Calculated properties

When a Se dopant on a Te site (SeTe) (site 2 of 2) in monoclinic Y3SnTe2 in #15 (1 out of 12) is calculated with GAM (remark: doubtful: it includes the strain energy of another functional's geometry), the energy of substitution is -0.68 eV.
We ran PBEsol on a vanadium dopant on a Ta site in monoclinic ZrTi2TaN4 in #10 (1 out of 4) and found that its energy of substitution is 0.13 eV.